Experiment gives CdF2 (Fm-3m) at ambient pressure an electron mass of 0.4 m_e.
Task: estimate the r²SCAN result for fluorite CdF2 in Fm-3m (at 3 GPa).
Answer: effective mass of electrons 0.40 m_0

Task: estimate the PBE+D3 result for cubic boron monoarsenide ((001) biaxial strain, ε_∥ = +2.4%, ε_⊥ = 0).
Answer: effective mass of electrons 0.31 m_0

Experimentally, ZnTe (F-43m) at ambient pressure has an electron mass of 0.12 m_e (weighted average over directions).
Q: What does WC give for cubic zinc telluride (at 2 GPa)?
A: The effective mass of electrons is 0.09 m_0.

Experiment gives unstrained AlAs (F-43m) an electron mass of 0.71 m_e (low temperature).
Task: estimate the PBEsol+D3 result for zincblende aluminium arsenide (-2.4% axial strain in the [110] direction).
Answer: effective mass of electrons 0.31 m_0

Experiment gives RbCl (Fm-3m) an electron mass of 1.04 m_e (rock salt, polaron mass).
Q: What does GGA-PBEsol give for rocksalt rubidium chloride?
A: The effective mass of electrons is 0.42 m_0.

Q: What does GGA-PBEsol give for lithium palladium oxide (Li2PdO2) in Immm, no. 71 (uniaxially strained by -2.25% along [010], zero transverse strain)?
A: The effective mass of electrons is 0.82 m_0.

Q: What does r²SCAN give for BN in F-43m?
A: The effective mass of electrons is 0.38 m_0.

Task: estimate the LDA result for calcite calcium carbonate in R-3c, no. 167 (at 20 GPa) (remark: doubtful).
Answer: effective mass of electrons 1.55 m_0

Q: What does PBEsol+D3(BJ) give for B1 magnesium monosulfide?
A: The effective mass of electrons is 0.32 m_0.

Q: What does GGA-PBEsol give for antifluorite dilithium selenide?
A: The effective mass of electrons is 0.37 m_0.

Q: What does GGA-PBE give for AlBP2 in P3m1, no. 156 ((11-20) plane strained biaxially by -1%)?
A: The effective mass of electrons is 0.29 m_0.

Task: estimate the LDA result for CaZnSbF in P4/nmm, no. 129 (remark: doubtful: the gap is so narrow that the bands may be inverted).
Answer: effective mass of electrons 0.18 m_0